## bare W(110) versus amorphous Si3N4 with 4.3 NH2 and 4.3 NH per nm², initial uptake of Mo(C6H6)2 after the inhibitor bis(dimethylamino)dimethylsilane (100 Pa; a layer with a one-molecule gap in each cell wherever it stays), P_prec = 10 Pa
transition-state theory on rev-vdW-DF2//r2SCAN+rVV10 (no better than guessing on published processes) results
remark: this method missed its lab check on sticking probabilities; first steps on ideal surfaces, not a film's selectivity; one patch of a glass that a learned potential made; the limits are for a further step that takes 1 s or no time; the slab has a lower form; this approach missed its lab check on selectivity; uptake on Si3N4 may be too low; uptake on W(110) may be too high
lower limit of log10 of the uptake rate on W(110) over that on Si3N4 (150 °C): 18.0
lower limit of log10 of the uptake rate on W(110) over that on Si3N4 (250 °C): 15.6
lower limit of log10 of the uptake rate on W(110) over that on Si3N4 (350 °C): 13.9
upper limit of log10 of the uptake rate on W(110) over that on Si3N4 (150 °C): 21.6
upper limit of log10 of the uptake rate on W(110) over that on Si3N4 (250 °C): 18.3
upper limit of log10 of the uptake rate on W(110) over that on Si3N4 (350 °C): 16.0